{"formula": "reaction Sc(CH3NC(CH3)NCH2)* → Sc* + CH3NC(CH3)NCH2* on Al/Sc-terminated Al3Sc(111) precovered with 12.1 N per nm²", "case": "in-plane cell area 1.16 nm²", "xc": "r2SCAN+rVV10//rev-vdW-DF2", "remark": "the same calculation in rev-vdW-DF2 missed its lab check on clean surfaces' barriers; the surface itself rearranges; the layer rearranges into a lower form than its reference; the layer has a lower arrangement that the search missed; counts from the reactant's rearranged layer; the top may be too high, as its layer is in a higher form than the reactant's; may include a further rebuilding of the surface; only an estimate, as no saddle converged", "activation barrier from the adsorbed reactant [eV]": 1.79}
{"formula": "one Mo atom coadsorbed with 0.25 monolayer of C on Rh(111)", "xc": "RPBE", "remark": "the same calculation in r2SCAN+rVV10 missed its lab check on metal adatoms; the added element's arrangement is assumed", "adsorption energy from the free atom (negative if bound) [eV]": -6.043}
{"formula": "Pd", "sg": "Fm-3m", "case": "H migration by the interstitial mechanism, no tunneling, under 1 bar of H2, as if the solution stayed dilute and no compound formed", "xc": "r2SCAN+rVV10 + harmonic transition-state theory on rescaled r2SCAN geometries and vibrations", "remark": "the same calculation in r2SCAN missed its lab check on activation energies; run without spin, though r2SCAN would give the crystal moments; beyond the dilute limit, so only a formal value", "log10 of the permeability in atoms/(m s) (100 °C)": 19.1, "log10 of the permeability in atoms/(m s) (400 °C)": 19.3, "log10 of the permeability in atoms/(m s) (800 °C)": 19.4}
{"formula": "4H-CSi", "case": "Cu interstitial (Cu_i), 4H, q = +1, n_def = 1×10²⁰ cm⁻³, T = 300 K, RTA without phonon-carrier scattering", "xc": "PBEsol (partly with r2SCAN force constants) + T-matrix and Boltzmann transport", "remark": "the same calculation in r2SCAN missed its lab check on dopants that give free carriers; the defect's scattering is probably a little low; from a small supercell, whose images affect the defect strongly", "phonon frequency (below which 50% of the heat is carried) [THz]": 2.6, "phonon mean free path (below which 50% of the heat is carried) [nm]": 1200}
{"formula": "an O vacancy in amorphous In-Ga oxide (In:Ga = 3:1)", "case": "180-atom sample no. 8", "xc": "HSE06 hybrid DFT", "remark": "a learned potential made the glass; not checked against measurements; the RPA puts such levels lower in energy; corrected for the glass's own relaxation", "transition level below conduction band (+2/0, between each charge's most stable site) [eV]": -0.61}
{"formula": "gas-phase dissociation MoO(OMe)2 → Mo(OMe)2 + O", "xc": "ωB97M-V//ωB97X-D3(BJ)", "remark": "not checked against measurements; a ground state's spin is unsure", "bond dissociation energy at 0 K [eV]": 6.65}
{"formula": "hcp Co", "sg": "P6_3/mmc", "case": "substitutional Cr dopant (Cr_Co)", "xc": "GGA-PBEsol", "remark": "the same calculation in RPBE missed its lab check", "lowest principal value of the elastic dipole (positive if it expands the crystal) [eV]": -2.1, "middle principal value of the elastic dipole (positive if it expands the crystal) [eV]": 0.0, "highest principal value of the elastic dipole (positive if it expands the crystal) [eV]": 0.0}
{"formula": "gaseous [(NbF5)2]⁻", "case": "doublet, anion of: niobium pentafluoride dimer", "xc": "ωB97X-D3(BJ)", "lowest Hirshfeld spin population on one F atom": 0.00, "highest Hirshfeld spin population on one F atom": 0.07}
{"formula": "SiHCl3 on fluorinated β-Ga2O3(010) (2.9 terminal F and 8.7 bridging F per nm²)", "case": "coverage 0.73 per nm², reacted: split into SiHFCl2 (with F from the surface, on Ga) and Cl (on Ga), 1 Si-Cl bond opened", "xc": "rev-vdW-DF2//r2SCAN+rVV10", "remark": "not checked against measurements; the surface is metastable, as it has a lower form; other products may be lower", "reactive adsorption energy from the gas (negative if exothermic) [eV]": -1.39}
{"formula": "uncharged aqueous species [GeF3(OH)(H2O)2]", "case": "geometry: octahedral, multiplicity: 1", "xc": "ωB97M-V/SMD//B3LYP-D4 with no outer waters", "intrinsic atomic orbital charge on Ge [e]": 1.84, "mean intrinsic atomic orbital charge per F ligand [e]": -0.61, "intrinsic atomic orbital charge on the hydroxide ligand [e]": -0.49, "mean intrinsic atomic orbital charge per water ligand [e]": 0.24, "intrinsic atomic orbital charge on the most positive H [e]": 0.453}
{"formula": "Si–O bond cleavage in Si(OH)F2-OSiH3 (a cluster model of SiO2) by H2O2 in aqueous solution with the reagent's O–O bond left intact", "case": "1 M etchant, 3 more waters treated explicitly, associative channel", "xc": "DLPNO-CCSD(T)/CBS//B3LYP-D4 plus ωB97M-V/SMD solvation", "remark": "this method missed its lab check", "Gibbs energy barrier at 25 °C (largest rise from the reactants or any minimum reached first) [kJ/mol]": 79.7, "log10 of the Eyring rate per bond in s⁻¹ (25 °C, 1 mol/L of etchant)": -1.2}
{"formula": "a-InGaZnO (In:Ga:Zn = 1:2:1)", "case": "O atom (neighbours Ga at 1.81 Å (which has 3 O), In at 2.09 Å (6 O), In at 2.09 Å (5 O); 2.91 Å from the defect) at an O vacancy (charge +1; the missing O was bonded to 1 In, 1 Ga and 1 Zn; nearest metals Ga at 1.9 Å, In at 2.1 Å, Zn at 2.1 Å, Zn at 3.4 Å and Ga at 3.5 Å)", "xc": "LAK on r2SCAN geometries", "remark": "not checked against measurements; a learned potential made the glass; this form is never the stable one in HSE06", "isotropic ¹⁷O hyperfine coupling [MHz]": -30.8, "principal ¹⁷O hyperfine value (smallest in size) [MHz]": -22.8, "principal ¹⁷O hyperfine value (middle in size) [MHz]": -23.1, "principal ¹⁷O hyperfine value (largest in size) [MHz]": -46.5}